trigonal BeTe₃Zn₂ (space group P3m1, No. 156), (112̄0) face, 8.4 Å film by HSE → mean distance to the nearest neighbour 2.507 Å, distance between the film's outermost nuclei 7.007 Å, shortest distance between two atoms 2.377 Å